RPBE//rev-vdW-DF2 gives the reaction CH3CH2CH3* → CH3CHCH3* + H* on Si-terminated tetragonal WSi2(112) (remark: not checked against measurements) a reaction energy (each species adsorbed separately) of -0.67 eV.
DFT (r2SCAN) gives Cr_Hf in monoclinic hafnium zirconium oxide (HfZrO4) (space group P21) (atomically ordered alloy) a unpaired electrons (charge +2) of 0.0, a unpaired electrons (charge +1) of 1, a unpaired electrons (charge 0) of 2, a unpaired electrons (charge -1) of 3, a unpaired electrons (charge -2) of 4 and a local moment on the Cr atom (charge +1, in its PAW sphere) of 1.13 μB.
ωB97M-V//ωB97X-D3(BJ) predicts that gaseous Ta(NH2)3 (name: triamidotantalum) (remark: not checked against measurements) has a vertical ionization energy of 5.89 eV and an adiabatic ionization energy of 5.64 eV.
HSE06+D3(BJ)//r2SCAN+rVV10 gives Bi_1/α-Al2O3(0001) (adatom on the bare support) (unreacted adsorbed state) (remark: the same calculation in r2SCAN+rVV10 missed its lab check) a binding energy against the free atom (positive if bound) of 1.04 eV.